Computed values

At the transition-state theory on optB88-vdW//r2SCAN+rVV10 level, dicarbonyl(cyclopentadienyl)(ethyl)ruthenium adsorbed on bare cubic TaN(100), distorted (surface cell area 1.54 nm²) (remark: not checked against measurements; a structure isn't fully relaxed; its electronic state is in doubt; the ideal slab's distortion is peculiar to this cell) shows an Arrhenius parameter Ea of molecular desorption at 250 °C of 2.64 eV, a log10(k_des/s⁻¹) for molecular desorption at 150 °C of -11.3, a log10(k_des/s⁻¹) for molecular desorption at 250 °C of -5.3, a log10(k_des/s⁻¹) for molecular desorption at 350 °C of -1.2 and a log10(k_des/s⁻¹) for molecular desorption at 450 °C of 1.7.